First-principles data

* Sc3GaAl2N6 in P-3m1: M06-2X computed widest band gap in the vicinity of the Fermi level 4.956 eV, computed E_LUMO − E_HOMO 4.956 eV
* GaAl3As4 in Cm: r2SCAN+D4 computed widest band gap in the vicinity of the Fermi level 1.755 eV, computed E_LUMO − E_HOMO 1.755 eV; vs measured: Ga0.25Al0.75As (alloy, F-43m): band gap 2.0 eV (300 K, indirect, Schottky barrier photoresponse)
* SrCaSSe in R3m, No. 160, neutral Ca vacancy defect (VCa), 28-atom cell: DFT-HSE06 computed widest band gap in the vicinity of the Fermi level 2.896 eV, computed E_LUMO − E_HOMO 0.184 eV, cell spin magnetic moment 2 μB, largest local magnetic moment (spin contribution) 0.428 μB
* Cu₂CdSnS₃Se in Cm, No. 8, neutral Se vacancy defect (VSe), 32-atom cell: DFT-HSE06 computed widest band gap in the vicinity of the Fermi level 1.206 eV, computed E_LUMO − E_HOMO 1.206 eV
* SrAuO2 in C2/m, P substituting for O (4-fold site), 1 in 12: DFT-HSE06 computed widest band gap in the vicinity of the Fermi level 1.381 eV, computed E_LUMO − E_HOMO 1.381 eV, cell spin magnetic moment 1 μB, largest local magnetic moment (spin contribution) 0.384 μB
* stannite-type CZGeS, P-on-Cu substitution (PCu), 1 in 10: r2SCAN+rVV10 computed widest band gap in the vicinity of the Fermi level 0.811 eV, computed E_LUMO − E_HOMO 0.811 eV; vs measured: undoped Cu2ZnGeS4 (stannite, I-42m): band gap 2.25 eV (300 K, direct)
* beryllium zinc sulfide (BeZnS₂) in P4̄m2, No. 115: DFT-PBEsol computed widest band gap in the vicinity of the Fermi level 2.926 eV, computed E_LUMO − E_HOMO 2.926 eV
* CsO₃Br in R3m, No. 160, Se-on-Br substitution (SeBr), 1 in 9: DFT-HSE06 computed widest band gap in the vicinity of the Fermi level 3.463 eV, computed E_LUMO − E_HOMO 2.314 eV, cell spin magnetic moment 1 μB, largest local magnetic moment (spin contribution) 0.199 μB
* cinnabar-type HgSe in P3221: TASK computed widest band gap in the vicinity of the Fermi level 1.813 eV, computed E_LUMO − E_HOMO 1.813 eV; vs measured: HgSe (F-43m): band gap 0.0 eV (zero-gap material)
* InAl₃P₃As in Pmm2, No. 25, neutral Al vacancy defect (VAl) (site 3 of 3), 32-atom cell: DFT (LDA) computed widest band gap in the vicinity of the Fermi level 1.168 eV, computed E_LUMO − E_HOMO 0.000 eV
* barium cadmium antimonide (Ba₂CdSb₂) in Cmc2₁, No. 36, neutral Ba vacancy defect (VBa) (7-fold site), 30-atom cell: DFT (LDA) computed widest band gap in the vicinity of the Fermi level 0.418 eV, computed E_LUMO − E_HOMO 0.000 eV
* ordered Hg₀.₅Zn₀.₅Te in P1, No. 1, neutral Te vacancy defect (VTe) (site 6 of 6), 24-atom cell: evGW0@r2SCAN computed widest band gap in the vicinity of the Fermi level 1.565 eV, computed E_LUMO − E_HOMO 1.565 eV
* MnB₂GeO₆ in R3̄, No. 148, Sn-on-B substitution (SnB), 1 in 8: DFT-HSE06 (remark: doubtful: the moment doesn't fit the electron count, so bands are partly filled on this k-mesh) computed widest band gap in the vicinity of the Fermi level 3.676 eV, computed E_LUMO − E_HOMO 0.000 eV, cell spin magnetic moment 19.75 μB, largest local magnetic moment (spin contribution) 4.622 μB
* calcium titanate-type magnesium aluminium oxide, As-on-Al substitution (AsAl), 1 in 20: TM computed widest band gap in the vicinity of the Fermi level 3.750 eV, computed E_LUMO − E_HOMO 3.750 eV
* sodium yttrium indium iodide (Na₂YInI₆) in R3, No. 146, neutral In-on-Na antisite (InNa) (site 1 of 2), 30-atom cell: DFT-HSE06 computed widest band gap in the vicinity of the Fermi level 2.893 eV, computed E_LUMO − E_HOMO 2.893 eV
* rocksaline MgMoN₂, Cd-on-Mg substitution (CdMg), 1 in 8: GW (G0W0 from r2SCAN) computed widest band gap in the vicinity of the Fermi level 1.255 eV, computed E_LUMO − E_HOMO 1.255 eV
* stannite copper zinc tin sulphide: LC-ωPBE computed widest band gap in the vicinity of the Fermi level 6.320 eV, computed E_LUMO − E_HOMO 6.320 eV
* In₄Al₂P₅Sb in P1, No. 1, neutral native Sb interstitial (Sbᵢ), 48-atom cell: vdW-DF3-opt2 computed widest band gap in the vicinity of the Fermi level 0.275 eV, computed E_LUMO − E_HOMO 0.000 eV
* BaCrSeO₆ in C2, No. 5: DFT-HSE06 computed widest band gap in the vicinity of the Fermi level 2.598 eV, computed E_LUMO − E_HOMO 2.598 eV, largest local magnetic moment (spin contribution) 2.026 μB
* strontium calcium molybdenum nitride (Sr₂CaMoN₄) in Pmn2₁, No. 31, neutral Ca vacancy defect (VCa), 32-atom cell: HSEsol computed widest band gap in the vicinity of the Fermi level 2.384 eV, computed E_LUMO − E_HOMO 0.097 eV, cell spin magnetic moment 2 μB, largest local magnetic moment (spin contribution) 0.408 μB
* Sn3GeSi2 in I-4m2, neutral Sn interstitial, 30-atom cell: DFT-HSE06 computed widest band gap in the vicinity of the Fermi level 0.653 eV, computed E_LUMO − E_HOMO 0.653 eV
* InGa6P7 in R3: DFT-r2SCAN (remark: doubtful: the k-points may have missed a band edge, or a crossing of bands) computed widest band gap in the vicinity of the Fermi level 1.930 eV, computed E_LUMO − E_HOMO 1.930 eV
* BeTe in R-3m, Bi substituting for Te, 1 in 26: r2SCAN+D3(BJ) computed widest band gap in the vicinity of the Fermi level 1.906 eV, computed E_LUMO − E_HOMO 0.000 eV; vs measured: undoped BeTe (zinc blende, F-43m): band gap 2.8 eV (300 K, indirect, optical reflection)
* Pb₆SSe₂Te₃ in P1, No. 1, neutral F interstitial (Fᵢ), 24-atom cell: DFT-HSE06 computed widest band gap in the vicinity of the Fermi level 0.789 eV, computed E_LUMO − E_HOMO 0.000 eV